Simulation summary

reaction Ru(CH2CHCHCH2)(PhEt)(g) + 4 HCHO(g) → Ru(s) + 6 C2H2(g) + 4 CO(g) + 6 H2(g), PhEt: ethylbenzene by r2SCAN+rVV10//rev-vdW-DF2 (remark: this method missed its lab check, putting depositions too far uphill) → electronic energy change of the reaction, ΔE 16.69 eV, reaction free energy at 200 °C with each gas at 1 bar 7.37 eV, reaction free energy at 300 °C with each gas at 1 bar 5.77 eV, reaction free energy at 400 °C with each gas at 1 bar 4.15 eV